DFT results

We ran PBE on a neutral Mg-site vacancy in MgCdS2 (space group #156) (36-atom cell) and found that its net μ_spin per cell is 1.962 Bohr magnetons and its largest local spin magnetic moment μ_spin is 0.207 Bohr magnetons. We ran PBE on the (010) surface of alpha-SnS (space group Pnma) (8.0 Å film) and found that its electron affinity χ is 4.0 eV. Experiment gives SnS (Pnma) an electron affinity of 3.65 eV (single crystal, 300 K, XPS and IPES).